DFT results

compound, case, functional, Wiberg bond index between Ge and the ligand's phenolic O, Ge-N(ring) bond order (Wiberg), lowest Ge–OH Wiberg bond index, max Wiberg BO for Ge–hydroxo bonds
[Ge(C9H6NO)(OH)4]⁻ anion in water, "octahedral, singlet, ligand bound by 1 phenolic O and 1 ring N; ligand, in any protonation state: 8-hydroxyquinolinate", ωB97M-V/SMD//B3LYP-D4 with no outer waters, 0.44, 0.36, 0.58, 0.61